Within r2SCAN meta-GGA, La2CoNi3Ge4 (P-4m2) is found to have a volume per atom of 17.1 Å³ per atom. CaOHF (Pmn21) was studied in r2SCAN meta-GGA, where its volume per atom equals 12.1 Å³ per atom. Within r2SCAN meta-GGA, Os3SrBa2O12 (R-3m) is found to have a volume per atom of 14.0 Å³ per atom. Within r2SCAN meta-GGA, PtRh2Mg3Y3 (P-62m) is found to have a volume per atom of 20.8 Å³ per atom.